r2SCAN with spin–orbit coupling run on Ni9Ga2Ge (No. 123) finished: MAE density = -0.011 MJ/m³, E_MAE = -0.0011 meV per magnetic atom
r2SCAN with spin–orbit coupling run on PtRuO4 (No. 109) finished: MAE density = 2.84 MJ/m³, E_MAE = 1.1 meV per magnetic atom
r2SCAN with spin–orbit coupling run on MgTiCo2 (No. 123) finished: MAE density = 0.12 MJ/m³, E_MAE = 0.019 meV per magnetic atom
r2SCAN with spin–orbit coupling run on K2MnH5 (No. 123) finished: MAE density = 0.55 MJ/m³, E_MAE = 0.44 meV per magnetic atom
r2SCAN with spin–orbit coupling run on Ta4MnFe3 (No. 123) finished: MAE density = 1.60 MJ/m³, E_MAE = 0.38 meV per magnetic atom, anisotropy field Ba = 14 T, magnetic hardness parameter = 4.86, theoretical maximum energy product = 17 kJ/m³
r2SCAN with spin–orbit coupling run on FeAl2B2 (P4/mbm) finished: MAE density = 0.063 MJ/m³, E_MAE = 0.019 meV per magnetic atom
r2SCAN with spin–orbit coupling run on Ti6Fe5Zn (No. 71) finished: MAE density = 0.054 MJ/m³, E_MAE = 0.011 meV per magnetic atom
r2SCAN with spin–orbit coupling run on Fe3AsN (No. 140) finished: MAE density = -0.48 MJ/m³, E_MAE = -0.059 meV per magnetic atom
r2SCAN with spin–orbit coupling run on ZrCo6Al5 (No. 65) finished: MAE density = 0.030 MJ/m³, E_MAE = 0.0046 meV per magnetic atom
r2SCAN with spin–orbit coupling run on CeFe4Al8 (No. 139) finished: MAE density = 0.98 MJ/m³, E_MAE = 0.30 meV per magnetic atom
r2SCAN with spin–orbit coupling run on ScFe3Co8Ga4 (R-3m) finished: MAE density = -0.047 MJ/m³, E_MAE = -0.0051 meV per magnetic atom
r2SCAN with spin–orbit coupling run on ZrNi12 (No. 139) finished: MAE density = -0.94 MJ/m³, E_MAE = -0.073 meV per magnetic atom
r2SCAN with spin–orbit coupling run on Zr5Fe4Zn (No. 123) finished: MAE density = 0.22 MJ/m³, E_MAE = 0.057 meV per magnetic atom
r2SCAN with spin–orbit coupling run on MgMnFe2C (P4/mmm) finished: MAE density = 0.23 MJ/m³, E_MAE = 0.029 meV per magnetic atom
r2SCAN with spin–orbit coupling run on RbFeP2O7 (rubidium iron pyrophosphate) (No. 14) finished: MAE density = 0.028 MJ/m³, E_MAE = 0.027 meV per magnetic atom
r2SCAN with spin–orbit coupling run on LaFeGaAl2 (No. 123) finished: MAE density = 0.088 MJ/m³, E_MAE = 0.053 meV per magnetic atom
r2SCAN with spin–orbit coupling run on C28H30MnN6O8S2 (P-1) finished: MAE density = 0.0049 MJ/m³, E_MAE = 0.023 meV per magnetic atom
r2SCAN with spin–orbit coupling run on CaCo5Si3 (Cmcm) finished: MAE density = 0.27 MJ/m³, E_MAE = 0.042 meV per magnetic atom, anisotropy field Ba = 1.5 T, magnetic hardness parameter = 1.25, theoretical maximum energy product = 44 kJ/m³
r2SCAN with spin–orbit coupling run on Na2LiCrH6 (No. 225) finished: MAE density = 0.0084 MJ/m³, E_MAE = 0.0051 meV per magnetic atom
r2SCAN with spin–orbit coupling run on CrAu5 (No. 65) finished: MAE density = 0.92 MJ/m³, E_MAE = 0.59 meV per magnetic atom
r2SCAN with spin–orbit coupling run on FeCu2Zn (No. 99) finished: MAE density = 0.44 MJ/m³, E_MAE = 0.13 meV per magnetic atom, anisotropy field Ba = 1.7 T, magnetic hardness parameter = 1.15, theoretical maximum energy product = 83 kJ/m³
r2SCAN with spin–orbit coupling run on Ni9IrGa2 (No. 123) finished: MAE density = 3.39 MJ/m³, E_MAE = 0.36 meV per magnetic atom, anisotropy field Ba = 19 T, magnetic hardness parameter = 4.51, theoretical maximum energy product = 42 kJ/m³
r2SCAN with spin–orbit coupling run on hexagonal gadolinium hydroxide finished: MAE density = -0.59 MJ/m³, E_MAE = -0.23 meV per magnetic atom
r2SCAN with spin–orbit coupling run on LuCoC (P42/mmc) finished: MAE density = -0.13 MJ/m³, E_MAE = -0.034 meV per magnetic atom
r2SCAN with spin–orbit coupling run on CoNiZn4 (No. 65) finished: MAE density = 0.20 MJ/m³, E_MAE = 0.11 meV per magnetic atom
r2SCAN with spin–orbit coupling run on HfNiRhPd (No. 47) finished: MAE density = 0.11 MJ/m³, E_MAE = 0.041 meV per magnetic atom
r2SCAN with spin–orbit coupling run on ScFe2B2C (I4/mmm) finished: MAE density = -0.65 MJ/m³, E_MAE = -0.13 meV per magnetic atom
r2SCAN with spin–orbit coupling run on V4FeRh (No. 123) finished: MAE density = -0.33 MJ/m³, E_MAE = -0.032 meV per magnetic atom
r2SCAN with spin–orbit coupling run on NiRhZn (No. 164) finished: MAE density = -0.30 MJ/m³, E_MAE = -0.070 meV per magnetic atom
r2SCAN with spin–orbit coupling run on MnC4N6 (P42/mnm) finished: MAE density = 0.014 MJ/m³, E_MAE = 0.016 meV per magnetic atom
r2SCAN with spin–orbit coupling run on Sc2Ru3Zn (No. 166) finished: MAE density = 0.30 MJ/m³, E_MAE = 0.061 meV per magnetic atom
r2SCAN with spin–orbit coupling run on Mn3NiIr4 (Pmmm) finished: MAE density = 6.41 MJ/m³, E_MAE = 1.1 meV per magnetic atom, anisotropy field Ba = 40 T, magnetic hardness parameter = 6.96, theoretical maximum energy product = 33 kJ/m³